amorphous indium gallium oxide with an atomic In:Ga ratio of 1:5, O atom (bonded to 1 In and 2 Ga; 2.81 Å from the defect) at an O vacancy holding one H (charge -1; as H on metal; the missing O was bonded to 3 Ga; nearest metals Ga at 1.8 Å, Ga at 1.8 Å, Ga at 2.0 Å, Ga at 3.3 Å and Ga at 3.6 Å) / HSE06 on r²SCAN geometries (remark: such values missed their lab check; a learned potential made the glass; metals trap two of the electrons, and in HSE06 such forms are almost never as stable as charge +1) / ¹⁷O quadrupolar coupling constant C_Q 5.23 MHz
amorphous In2O3, O atom (bonded to 4 In at 2.12 to 2.24 Å), defect-free, quenched sample 6 / r²SCAN with semicore states (remark: such values missed their lab check; a learned potential made the glass; the sign means little, as η is near 1) / ¹⁷O quadrupolar coupling constant C_Q 2.34 MHz
a-In–Ga–Zn–O with cation ratio In:Ga:Zn = 2:1:1, O atom (bonded to 3 In and 1 Ga; 2.89 Å from the defect) at interstitial H (charge -1; as a hydroxyl; nearest metals Ga at 2.2 Å, Zn at 2.3 Å, In at 2.4 Å, In at 3.0 Å and In at 3.0 Å) / HSE06 on r²SCAN geometries (remark: such values missed their lab check; a learned potential made the glass; it may ionize in a larger cell; metals trap two of the electrons, and in HSE06 such forms are almost never as stable as charge +1) / ¹⁷O quadrupolar coupling constant C_Q -2.03 MHz
amorphous In-Ga oxide (In:Ga = 1:1), O atom (bonded to 1 In and 3 Ga; to 1 In and 2 Ga without the defect; 2.61 Å from the defect) at interstitial H (charge -1; as H on metal; nearest metals Ga at 1.7 Å, Ga at 2.0 Å, In at 3.1 Å, In at 3.1 Å and In at 3.3 Å) / DFT (r2SCAN) (remark: such values missed their lab check; a learned potential made the glass; usually not the lowest form at this charge) / ¹⁷O quadrupolar coupling constant C_Q 3.96 MHz / quadrupolar asymmetry parameter η_Q 0.44
amorphous indium gallium oxide with an atomic In:Ga ratio of 1:2, O atom (bonded to 3 Ga; 2.61 Å from the defect) at interstitial H (charge +1; as a hydroxyl; nearest metals Ga at 2.5 Å, Ga at 2.7 Å, Ga at 2.7 Å, In at 2.7 Å and Ga at 3.3 Å) / DFT (r2SCAN) (remark: such values missed their lab check; a learned potential made the glass) / ¹⁷O quadrupolar coupling constant C_Q 4.68 MHz / quadrupolar asymmetry parameter η_Q 0.32
a-In–Ga–Zn–O with cation ratio In:Ga:Zn = 1:3:6, O atom (neighbours Ga at 1.84 Å (which has 4 O), Zn at 1.91 Å (4 O), Zn at 2.07 Å (4 O); 2.6 Å from the defect) at interstitial H (charge -1; as H on metal; nearest metals Zn at 1.6 Å, Zn at 1.8 Å, Ga at 2.5 Å, Zn at 3.1 Å and Zn at 3.3 Å) / LAK on r²SCAN geometries (remark: such values missed their lab check; a learned potential made the glass; usually not the lowest form at this charge) / ¹⁷O quadrupolar coupling constant C_Q 4.22 MHz / quadrupolar asymmetry parameter η_Q 0.09
a-In–Ga–Zn–O with cation ratio In:Ga:Zn = 3:2:1, O atom (bonded to 2 In and 1 Ga; 2.93 Å from the defect) at interstitial H (charge -1; as a hydroxyl; nearest metals In at 2.4 Å, Zn at 2.4 Å, In at 2.5 Å, Ga at 2.6 Å and In at 3.1 Å) / LAK on r²SCAN geometries (remark: such values missed their lab check; a learned potential made the glass; metals trap two of the electrons, and in HSE06 such forms are almost never as stable as charge +1) / ¹⁷O quadrupolar coupling constant C_Q 4.52 MHz
amorphous gallium zinc oxide with an atomic Ga:Zn ratio of 1:2, O atom (bonded to 2 Ga and 2 Zn; 3.26 Å from the defect) at interstitial H (charge -1; as a hydroxyl; nearest metals Ga at 2.4 Å, Ga at 2.6 Å, Zn at 2.6 Å, Zn at 2.8 Å and Zn at 3.0 Å) / HSE06 on r²SCAN geometries (remark: such values missed their lab check; a learned potential made the glass; metals trap two of the electrons, and in HSE06 such forms are almost never as stable as charge +1; the sign means little, as η is near 1) / ¹⁷O quadrupolar coupling constant C_Q -1.56 MHz